With r2SCAN ΔSCF on r2SCAN+rVV10 geometries, we obtain for a surface Ti atom (bonded to 5 O, and to Cl of the adsorbate; 0.8 Å below the adsorbate-free surface's top heavy atom; one of 3 alike) beside intact adsorbed ZrCl4 on bare, unpassivated (101) surface of the anatase polymorph of TiO₂ (adsorbate coverage of 0.86 per nm²) (remark: its lab check passed, but had no case like this; less sure, as electrons probably drifted into a level that the hole pulls down; less sure for a transition metal in a compound) a ΔEB(Ti 2p3/2) relative to the substrate line of -0.01 eV and a Ti 2p3/2 XPS shift due to final-state effects, measured from the substrate's own peak of -0.01 eV.